| compound | symmetry | system | theory | remark | result |
|---|---|---|---|---|---|
| La3Au3AsP2H3 | R3 | - | WC | - | hole mass (harmonic mean over directions) 0.279 m_e |
| ZnAuAgSiS₄ | I4̄ | +1% biaxial strain in the (001) plane | optB88-vdW | - | hole mass (harmonic mean over directions) 0.994 m_e |
| C2P4O4Se3 | C2/c | - | LDA | doubtful | hole mass (harmonic mean over directions) 0.969 m_e |
| Bi2Ge3O9 | P63/m | -1.2% biaxial strain in the (11-20) plane | r²SCAN+D3(BJ) | - | hole mass (harmonic mean over directions) 1.356 m_e; energy relative to the unstrained cell 2.040 meV/atom; mean in-plane stress, positive in tension -1.595 GPa |
| HgNa₂SiSe₃Te | Cm | - | rMS-RPBEl | - | hole mass (harmonic mean over directions) 0.884 m_e |
| C₆H₆BIO₂ | P1̄ | - | r2SCAN | doubtful | hole mass (harmonic mean over directions) 4.329 m_e |
| C2HCl5 | Pnma | at 1 GPa | r²SCAN+D3(BJ) | - | hole mass (harmonic mean over directions) 2.941 m_e |
| C₃₄H₂₄Te₂ | C2/c | - | r²SCAN+D4 | - | hole mass (harmonic mean over directions) 1.157 m_e |
| Ca3Sc3Ge2TaO14 | P321 | on the lattice of Ca3Sc3Si2TaO14 | PBEsol | - | hole mass (harmonic mean over directions) 1.919 m_e |
| CAl₄Cl₆O | R3m | - | r²SCAN+D3(BJ) | doubtful | hole mass (harmonic mean over directions) 1.533 m_e |
| ZrTiO4 | I41md | at 12 GPa | PBEsol+U | - | hole mass (harmonic mean over directions) 1.823 m_e |
| C₁₀H₄Cl₂N₂S | P1̄ | - | r2SCAN | - | hole mass (harmonic mean over directions) 2.005 m_e |